{"formula": "the gas-phase dissociative ionization e⁻ + CH3CCl3 → CH3CCl2⁺ + Cl + 2 e⁻", "case": "parent molecule: 1,1,1-trichloroethane", "xc": "CCSD(T)//ωB97X-D3(BJ)", "thermochemical threshold energy at 0 K [eV]": 10.81}
{"formula": "gas-phase dissociative electron attachment e⁻ + PMe2(SMe) → PMe(SMe) + CH3⁻", "xc": "ωB97M-V//ωB97X-D3(BJ)", "remark": "not checked against measurements", "thermochemical threshold energy at 0 K [eV]": 2.88}
{"formula": "gas-phase dissociative electron attachment e⁻ + Al(OEt) → Al + OEt⁻", "xc": "PBE0-D3(BJ)//ωB97X-D3(BJ)", "remark": "not checked against measurements", "thermochemical threshold energy at 0 K [eV]": 3.30}
{"formula": "the gas-phase dissociative ionization e⁻ + Rh(C2H4) → Rh + C2H4⁺ + 2 e⁻", "xc": "ωB97M-V//ωB97X-D3(BJ)", "remark": "not checked against measurements; a ground state's spin is unsure; an atom's spin-orbit lowering may be too small", "thermochemical threshold energy at 0 K [eV]": 12.06}
{"formula": "fragmentation of an isolated PCl2(NCO) molecule into PCl2⁻ and NCO upon electron attachment", "xc": "PBE0-D3(BJ)//ωB97X-D3(BJ)", "remark": "not checked against measurements", "thermochemical threshold energy at 0 K [eV]": 2.05}
{"formula": "gas-phase dissociative ionization e⁻ + AcOnBu → CH3C(O)OCH2⁺ + nPr + 2 e⁻", "case": "parent molecule: butyl acetate", "xc": "r2SCAN-D4//ωB97X-D3(BJ)", "thermochemical threshold energy at 0 K [eV]": 10.70}
{"formula": "the gas-phase dissociative electron attachment e⁻ + GeCl4(NH3) → GeCl3(NH3)⁻ (as loosely held pieces) + Cl", "xc": "r2SCAN-D4//ωB97X-D3(BJ)", "remark": "not checked against measurements", "thermochemical threshold energy at 0 K [eV]": -0.13}
{"formula": "gas-phase dissociative attachment (e + SiCl(OSiH3) → SiH3O⁻ + SiCl)", "xc": "PBE0-D3(BJ)//ωB97X-D3(BJ)", "remark": "not checked against measurements", "thermochemical threshold energy at 0 K [eV]": 2.20}
{"formula": "the gas-phase dissociative ionization e⁻ + HfI → Hf⁺ + I + 2 e⁻", "xc": "ωB97M-V//ωB97X-D3(BJ)", "remark": "not checked against measurements; includes a large, rough spin-orbit shift; spin-contaminated; an atom's spin-orbit lowering may be too small", "thermochemical threshold energy at 0 K [eV]": 9.79}
{"formula": "gas-phase ion-pair formation e⁻ + Hf(NMe2)4 → Hf(NMe2)3⁺ + NMe2⁻ + e⁻", "xc": "r2SCAN-D4//ωB97X-D3(BJ)", "remark": "not checked against measurements", "thermochemical threshold energy at 0 K [eV]": 8.69}
{"formula": "Cl⁺ fragment ion production via e⁻ + CoClBr2 → CoBr2 + Cl⁺ + 2e⁻ in the gas phase", "xc": "PBE0-D3(BJ)//ωB97X-D3(BJ)", "remark": "not checked against measurements", "thermochemical threshold energy at 0 K [eV]": 14.97}
{"formula": "the gas-phase dissociative electron attachment e⁻ + InMe(NEt2) → InMe⁻ + NEt2", "xc": "B2GP-PLYP-D3(BJ)//ωB97X-D3(BJ)", "remark": "not checked against measurements", "thermochemical threshold energy at 0 K [eV]": 0.97}
{"formula": "reaction InHF2(g) + e⁻ → InHF⁺(g) + F⁻(g) + e⁻", "xc": "CCSD(T)//ωB97X-D3(BJ)", "remark": "not checked against measurements", "thermochemical threshold energy at 0 K [eV]": 9.17}
{"formula": "H atom elimination upon electron attachment to isolated CH2FCHF2 yielding CHF2CHF⁻ as fragments held weakly together", "case": "parent molecule: 1,1,2-trifluoroethane", "xc": "B2GP-PLYP-D3(BJ)//ωB97X-D3(BJ)", "remark": "not checked against measurements", "thermochemical threshold energy at 0 K [eV]": 2.32}
{"formula": "the gas-phase ion-pair formation e⁻ + WF2Cl3 → WFCl3⁺ + F⁻ + e⁻", "xc": "PBE0-D3(BJ)//ωB97X-D3(BJ)", "remark": "not checked against measurements", "thermochemical threshold energy at 0 K [eV]": 9.45}
{"formula": "reaction AlCl(NH3)(g) + e⁻ → Al(NH3)⁺(g) + Cl⁻(g) + e⁻", "xc": "PBE0-D3(BJ)//ωB97X-D3(BJ)", "remark": "not checked against measurements", "thermochemical threshold energy at 0 K [eV]": 6.58}
{"formula": "S-loss channel forming WS⁻ in DEA to gaseous WS2", "xc": "PBE0-D3(BJ)//ωB97X-D3(BJ)", "remark": "not checked against measurements; a ground state's spin is unsure", "thermochemical threshold energy at 0 K [eV]": 3.75}
{"formula": "the gas-phase ion-pair formation e⁻ + CH3CF=CH2 → CH3CFCH⁺ + H⁻ + e⁻", "case": "parent molecule: 2-fluoropropene", "xc": "B2GP-PLYP-D3(BJ)//ωB97X-D3(BJ)", "remark": "not checked against measurements", "thermochemical threshold energy at 0 K [eV]": 13.35}
{"formula": "the gas-phase ion-pair formation e⁻ + YH2 → YH⁺ + H⁻ + e⁻", "xc": "r2SCAN-D4//ωB97X-D3(BJ)", "remark": "not checked against measurements", "thermochemical threshold energy at 0 K [eV]": 8.33}
{"formula": "gas-phase ion-pair formation e⁻ + Si(CH2SiMe3)Cl3 → SiCl3⁻ + CH2SiMe3⁺ (rearranged) + e⁻", "xc": "r2SCAN-D4//ωB97X-D3(BJ)", "remark": "not checked against measurements", "thermochemical threshold energy at 0 K [eV]": 7.59}
{"formula": "gas-phase dissociative ionization e⁻ + ZnMe(hmds) → Zn(hmds) + CH3⁺ + 2 e⁻", "case": "hmds: bis(trimethylsilyl)amido", "xc": "r2SCAN-D4//ωB97X-D3(BJ)", "remark": "not checked against measurements", "thermochemical threshold energy at 0 K [eV]": 13.22}
{"formula": "the gas-phase dissociative electron attachment e⁻ + Si(allyl)Cl3 → Si(allyl)Cl2⁻ (rearranged) + Cl", "xc": "r2SCAN-D4//ωB97X-D3(BJ)", "remark": "not checked against measurements", "thermochemical threshold energy at 0 K [eV]": 2.47}
{"formula": "gas-phase ion-pair formation e⁻ + 4-CF3C6H4NH2 → C7H4F3⁺ (SMILES FC(F)(F)c1cc[c]cc1) + NH2⁻ + e⁻", "case": "parent molecule: 4-(trifluoromethyl)aniline", "xc": "ωB97M-V//ωB97X-D3(BJ)", "remark": "not checked against measurements", "thermochemical threshold energy at 0 K [eV]": 12.45}
{"formula": "the gas-phase dissociative electron attachment e⁻ + InHF2 → InHF + F⁻", "xc": "CCSD(T)//ωB97X-D3(BJ)", "remark": "not checked against measurements", "thermochemical threshold energy at 0 K [eV]": 1.47}
{"formula": "gas-phase electron–AlOF2 collision process yielding the AlF2⁺ fragment ion, a neutral O atom and 2 free electrons", "xc": "B2GP-PLYP-D3(BJ)//ωB97X-D3(BJ)", "remark": "not checked against measurements", "thermochemical threshold energy at 0 K [eV]": 13.16}
{"formula": "gas-phase ion-pair formation e⁻ + GaMe(OH) → GaMe⁺ + OH⁻ + e⁻", "xc": "CCSD(T)//ωB97X-D3(BJ)", "remark": "not checked against measurements", "thermochemical threshold energy at 0 K [eV]": 9.01}
{"formula": "gas-phase dissociative ionization e⁻ + AsH2(NHtBu) → AsH2⁺ + NHtBu + 2 e⁻", "xc": "CCSD(T)//ωB97X-D3(BJ)", "remark": "not checked against measurements", "thermochemical threshold energy at 0 K [eV]": 11.87}
{"formula": "gas-phase dissociative electron attachment e⁻ + GeH3(tBu) → GeH2(tBu)⁻ + H", "xc": "ωB97M-V//ωB97X-D3(BJ)", "remark": "not checked against measurements", "thermochemical threshold energy at 0 K [eV]": 1.98}
{"formula": "gas-phase dissociative ionization e⁻ + TaCl4(NEt2) → TaCl3(NEt2) + Cl⁺ + 2 e⁻", "xc": "PBE0-D3(BJ)//ωB97X-D3(BJ)", "remark": "not checked against measurements", "thermochemical threshold energy at 0 K [eV]": 16.74}
{"formula": "the gas-phase dissociative electron attachment e⁻ + PCl2(NCO) → PCl(NCO) + Cl⁻", "xc": "r2SCAN-D4//ωB97X-D3(BJ)", "remark": "not checked against measurements", "thermochemical threshold energy at 0 K [eV]": -0.33}
{"formula": "gas-phase dissociative ionization e⁻ + SiMe2(OH)2 → SiMe2(OH)⁺ + OH + 2 e⁻", "xc": "CCSD(T)//ωB97X-D3(BJ)", "remark": "not checked against measurements", "thermochemical threshold energy at 0 K [eV]": 11.98}
{"formula": "gas-phase dissociative ionization e⁻ + W(NtBu)(NMe2) → W(NMe2) + NtBu⁺ (rearranged) + 2 e⁻", "xc": "PBE0-D3(BJ)//ωB97X-D3(BJ)", "remark": "not checked against measurements; a ground state's spin is unsure", "thermochemical threshold energy at 0 K [eV]": 11.32}